r2SCAN+rVV10 predicts that a C atom (in C2H6Ga; bonded to 3 H and Ga; one of 2 alike) of reacted GaMe3 (split into C2H6Ga (on Ge) and CH3 (on Ge)) on (2×1)-reconstructed Ge(100) surface with each dimer atom capped by one H (coverage 0.78 per nm²) (remark: other products may be lower) has a carbon–hydrogen bond length of 1.09 Å, a carbon–gallium bond length of 1.96 Å and a vertical distance above the highest heavy atom of the adsorbate-free surface of 3.5 Å. r2SCAN+rVV10 gives a C atom (bonded to 3 H and C; C-C 1.52 Å; one of 2 alike) of intact adsorbed Ti(OiPr)4 on pristine copper (111) substrate (coverage 0.67 per nm²) a carbon–hydrogen bond length of 1.09 Å and a vertical distance above the highest heavy atom of the adsorbate-free surface of 6.8 Å.